r2SCAN+rVV10 run on amorphous Si3N4 with surface densities of 4.3 NH2 and 4.3 NH per nm², reaction N-H* + MoO2Cl2 → N-MoO2Cl* + HCl at a full inhibitor layer of pinacolborane (bound by HBpin + H* → BC6H12O2* + H2; 1.7 per nm²), 1.16 nm² cell (remark: an unconfirmed saddle; one patch of a glass that a learned potential made; the slab has a lower form) finished: Bader charge of the reacting N atom at the transition state = -2.02 e, Bader charge of the reacting H atom at the transition state = 0.41 e, Bader charge of the reacting Mo atom at the transition state = 2.53 e, Bader charge of the reacting Cl atom at the transition state = -0.46 e
r2SCAN+rVV10 run on otherwise clean AlN(11-20), reaction OH* → O* + H* (decomposition of an adsorbed fragment; the group's H moves to a surface N atom that is three or more bonds from its site, and its O atom bonds to a surface Al atom that is two bonds from its site) at two bonded surface atoms (Al-OH and N-H), 1.07 nm² cell (remark: charges from the smooth valence density) finished: Bader charge of the reacting N atom at the transition state = -2.21 e, Bader charge of the reacting Al atom at the transition state = 2.38 e, Bader charge of the reacting O atom at the transition state = -1.55 e, Bader charge of the reacting H atom at the transition state = 0.55 e
r2SCAN+rVV10 run on clean Mo(110) surface, reaction [C6H17N2Si]* + Mo(PhEt)2 → [C6H17N2Si]Mo(PhEt)* + PhEt (Mo(PhEt)2 = bis(ethylbenzene)molybdenum) at a full inhibitor layer of bis(dimethylamino)dimethylsilane (bound by SiMe2(NMe2)2 → SiC6H17N2* + ½ H2; 2.0 per nm²), 1.54 nm² cell (remark: an unconfirmed saddle) finished: Bader charge of the reacting N atom at the transition state = -1.49 e, Bader charge of the reacting Mo atom at the transition state = 1.12 e
r2SCAN+rVV10 run on methylated amorphous SiO2 as a model for SiOCH, with 2.8 Si–CH3 nm⁻² and 1.4 OH nm⁻², reaction [C4H12NSi]* + Ru(acac)2(CO)2 → [C4H12NSi]Ru(acac)2(CO)* + CO (Ru(acac)2(CO)2 = bis(acetylacetonato)dicarbonylruthenium) at a full inhibitor layer of bis(dimethylamino)dimethylsilane (bound by SiMe2(NMe2)2 + H* → SiC4H12N* + C2H7N; 0.7 per nm²), 1.45 nm² cell (remark: one patch of a glass that a learned potential made; the slab may have a lower form) finished: Bader charge of the reacting N atom at the transition state = -1.40 e, Bader charge of the reacting Ru atom at the transition state = 1.35 e, Bader charge of the reacting C atom at the transition state = 1.15 e